Simulation summary

r2SCAN+rVV10 run on monoclinic (P21/c) Hf0.5Zr0.5O2 with Y on 3.12% of the cation sites and H on 1.56% of the anion sites, stress-free, one quasi-random Zr16Hf15YO63H cell (remark: not checked against measurements) finished: shortest pseudocubic lattice parameter = 5.121 Å, intermediate axis length of the pseudocubic unit cell = 5.208 Å, longest edge of the pseudocubic cell = 5.288 Å
r2SCAN+rVV10 run on H-covered Si(001)-(2×1) with rebonded SB step edges, apart from the reacting sites, reaction Al(CH3)3(g) → Al(CH3)2* + CH3* (dissociative adsorption) at two neighbouring rebonded atoms at a step's foot (bare Si and bare Si), cell cross-section 4.73 nm² parallel to the surface (remark: this method missed its lab check on barriers; no saddle was found; the barrier from the intact adsorbed state is unknown) finished: E_act, measured from the start of the reaction coordinate = 0.00 eV
r2SCAN-D4//ωB97X-D3(BJ) run on the gas-phase dissociative electron attachment e⁻ + InF(NH2)2 → In(NH2)2⁻ + F (remark: not checked against measurements) finished: thermochemical threshold at 0 K = 3.08 eV
ωB97M-V//r2SCAN+rVV10 run on HfF4(100) plus one HfF4 unit, reaction Hf(Me2amd)* + 3 F* → HfF3(Me2amd)(g) (Me2amd = N,N'-dimethylacetamidinate) at the added Hf atom (originally bonded to 6 F), simulation cell with a 1.52 nm² cross-section parallel to the surface (remark: not checked against measurements) finished: desorption energy (E_des) of the etch product = 2.98 eV
r2SCAN run on glassy InGaZnO4, 12 non-hydroxyl O atoms (those within 4 Å of the defect) at interstitial H (charge +1; as a hydroxyl; nearest metals Ga at 2.4 Å, Zn at 2.4 Å, Zn at 2.5 Å, Zn at 2.8 Å and Ga at 2.9 Å) (remark: not checked against measurements; a learned potential made the glass; without the cell's charged background, about 0.2 eV higher per unit of positive charge) finished: average defect-induced change in the initial-state O 1s binding energy of the same atoms = 0.03 eV
ωB97M-V//ωB97X-D3(BJ) run on Cl⁺ fragment ion production via e⁻ + GeCl3(NCO) → GeCl2(NCO) + Cl⁺ + 2e⁻ in the gas phase (remark: not checked against measurements) finished: thermochemical threshold at 0 K = 16.84 eV
r2SCAN + Landauer transport run on Σ19 (331)[1-10] symmetric tilt grain boundary in bcc W (remark: this method missed its lab check; may not be converged) finished: ASR (area-specific resistance) = 1.49 fΩ m², average electron reflection coefficient = 55.0 %, conductance per area from the Landauer formula = 0.3689 ×10¹⁵ S/m²
RPBE run on a single W adatom on Mo(110) (remark: the same calculation in r2SCAN+rVV10 missed its lab check on barriers) finished: surface migration energy by the hopping mechanism, easiest direction = 0.677 eV
r2SCAN run on β-Si3N4 (#176), vacant N site neighboring a C-for-Si substitution, charge +1, Cs symmetry, local vibrational mode: the 2nd highest of 2 finished: harm. freq. = 1210 cm⁻¹, harmonic vibrational wavenumber after ¹²C → ¹³C isotopic substitution of the defect's C = 1182 cm⁻¹
r2SCAN-D4//ωB97X-D3(BJ) run on the gas-phase dissociative ionization e⁻ + MnO2 → MnO⁺ + O + 2 e⁻ (remark: not checked against measurements) finished: thermochemical threshold at 0 K = 13.64 eV
HSE06-D3//r2SCAN+rVV10 run on TaCl5/hydroxylated anatase TiO2(001), terminal OH density 4.7 nm⁻², adsorbed without dissociation, 0.78/nm² (remark: not checked against measurements; the real surface's reconstruction is left out) finished: adsorption energy E_ads (negative = exothermic) = -1.76 eV
r2SCAN-D4//ωB97X-D3(BJ) run on gas-phase dissociative ionization e⁻ + SnMe(CF3) → SnMe + CF3⁺ + 2 e⁻ (remark: not checked against measurements) finished: thermochemical threshold at 0 K = 11.40 eV
ωB97M-V//r2SCAN+rVV10 run on OH-terminated hexagonal La2O3(0001) at a coverage of 10.0 OH nm⁻², inhibitor layer of aniline (bound by aniline + OH* → C6H6N* + H2O), cell footprint 1.20 nm² (remark: r2SCAN+rVV10 missed its lab check on layers' densities and losses; sensitive to the site; the full layer is unfavourable at 200 °C and 100 Pa; the slab has a lower form) finished: reaction energy per additional molecule on increasing the coverage from 2.5 to 3.3 nm⁻² = 0.56 eV, reaction energy per additional molecule on increasing the coverage from 3.3 to 4.2 nm⁻² = 1.03 eV
r2SCAN run on alpha-Al2O3, interstitial S, lowest-energy state along the hop path (remark: a rival form or path lies close; not checked against measurements) finished: charge-state +2 relaxation volume, Fermi level pinned to the valence band edge = 20.6 Å³, trace of the relaxation volume tensor for q = +2, E_F at the CBM = 36.5 Å³
rev-vdW-DF2 run on amorphous SiO2 slab bearing 4.1 OH per square nanometer of surface, band of the N-C stretch of CH3 bonded to N (mixed with the skeletal bend at Hf bonded to three N and O; N-C stretch of CH2 bonded to C and N; the higher in wavenumber of 2 such; 2 modes per cell) at the reacting site before the step O-H* + O-Hf(NEtMe)3* → (O)2Hf(NEtMe)2* + HNEtMe (earlier: Hf(NEtMe)4 binds at O-H and loses NEtMe as HNEtMe), cell covering 1.5 square nanometres (remark: such values missed their lab check in r2SCAN+rVV10; one small patch, and a learned potential made the glass) finished: mean harmonic wavenumber weighted by IR intensity = 1102 cm⁻¹
scalar-relativistic PBE0 run on an isolated pair of neutral Al and Ca atoms, lowest electronic state found, spin-unrestricted (remark: unlike r2SCAN's) finished: net number of unpaired electrons at 1.1 Å = 1